Calculated properties

According to DFT-PBE, SiC in Pmma (at 4 GPa) has a DOS within ~0.2 eV of EF of 0.185 states/eV per atom and a Fermi-surface average of vF of 8.448 10⁵ m/s.

At the DFT (LDA) level, hexagonal NbSSe in #187 shows a DOS within ~0.2 eV of EF of 0.903 states/eV per atom.

At the DFT-PBEsol level, ReMoO6 in Pmm2 shows a DOS within ~0.2 eV of EF of 0.151 states/eV per atom.

According to AM05, tetragonal Hf2CoCu in #123 (in the Ti2CoCu lattice) has a DOS within ~0.2 eV of EF of 0.713 states/eV per atom, a Fermi-surface average of vF of 4.670 10⁵ m/s and a highest spin magnetic moment among all atomic sites of 0.000 μ_B.